First-principles data

| Formula | Space group | System | Functional | Bader charge of one O atom 1.5 Å from the defect center [e] | Bader charge of one O atom 1.6 Å from the defect center [e] | Bader charge of one O atom 2.3 Å from the defect center [e] | Bader charge of one O atom 2.4 Å from the defect center [e] | Bader charge of one O atom 2.6 Å from the defect center [e] | Bader charge of one O atom 2.8 Å from the defect center [e] |
|---|---|---|---|---|---|---|---|---|---|
| monoclinic hafnium oxide | P2₁/c | defect pair of carbon incorporated on the oxygen sublattice and niobium incorporated on the hafnium sublattice, charge +3, on the O site with 3 Hf at 2.04 to 2.14 Å | r²SCAN | -1.17 | -1.19 | -1.32 | -1.29 | -1.29 | -1.31 |